1. Sc1 Sn2 [Cmmm]: r2SCAN meta-GGA ε1 at 633 nm -1.9, imaginary relative permittivity (2nk) at 633 nm 27
2. Sc5RhPt2 [Pbam]: r2SCAN meta-GGA ε1 at 633 nm -1.1, imaginary relative permittivity (2nk) at 633 nm 15